## Mg6SbAs3 (Cm), neutral O interstitial, 30-atom cell, from the pure elements
MACE-MPA-0 (machine-learned potential) results
E_f: -3.39 eV

## ordered GaAs0.5Sb0.5 (P3m1, trigonal), Sb_As⁰, 36 atoms per supercell, pure elements as reference
PET-MAD-S 1.6 (machine-learned potential) results
E_f: 0.35 eV

## Al4N3P (P-43m), neutral N-on-P antisite, 64-atom cell, from the pure elements
DFT (r2SCAN) results
E_f: -3.49 eV

## InN6Sc5 (Cmmm, orthorhombic), V_Sc⁰ (site 1 of 3), 24 atoms per supercell, pure elements as reference
MACE-MPA-0 (machine-learned potential) results
E_f: 8.16 eV

## O6Pb2TiZr (P4mm, tetragonal), Ti_Pb⁰, 30 atoms per supercell, pure elements as reference
PET-MAD-S 1.6+D3(BJ) (machine-learned potential) results
E_f: -0.82 eV

## MAX-phase CGaMo2, O_i⁰, 32 atoms per supercell, pure elements as reference
DFT-PBE results
remark: doubtful: it includes the strain energy of another functional's geometry
E_f: -0.11 eV

## wurtzite LiBr (P63mc), neutral Br vacancy, 36-atom cell, Li-rich
optB88-vdW results
remark: doubtful: it includes the strain energy of another functional's geometry
E_f: 0.94 eV

## rutile O2Ti, V_O⁰, O-rich environment, 24 atoms per supercell
DFT-PBEsol results
E_f: 4.87 eV

## cubic RuTe2, V_Ru⁰, Te-rich environment, 24 atoms per supercell
DFT-PBEsol results
E_f: 1.21 eV

## skippenite (Bi2Se2Te) (R-3m), neutral Li interstitial, 35-atom cell, from the pure elements
vdW-DF-cx results
remark: doubtful: it includes the strain energy of another functional's geometry
E_f: -1.06 eV

## AlCuTi2 (Pmmm, orthorhombic), N_i⁰, 32 atoms per supercell, pure elements as reference
PET-OMat-S (machine-learned potential) results
E_f: -2.60 eV

## rock-salt LaSb (Fm-3m), neutral La vacancy, 32-atom cell, Sb-rich
PET-OMat-S (machine-learned potential) results
E_f: 2.56 eV

## SeY (I4/mmm, tetragonal), V_Y⁰, 32-atom supercell at -2% equibiaxial strain parallel to (001), Y-rich growth conditions
DFT-PBEsol results
E_f: 0.80 eV

## cubic Cu5Lu, V_Lu⁰, Cu-rich environment, 24 atoms per supercell
DFT (r2SCAN) results
E_f: 2.40 eV

## Ga2NAs (P-4m2), neutral N interstitial, 32-atom cell, from the pure elements
PBE+D3(BJ) results
remark: doubtful: it includes the strain energy of another functional's geometry
E_f: 0.51 eV

## GaLi2Rh (F-43m, cubic), V_Li⁰ (next to 4 Li and 4 Rh), 32 atoms per supercell, pure elements as reference
PET-OMAD-S (machine-learned potential) results
E_f: 1.12 eV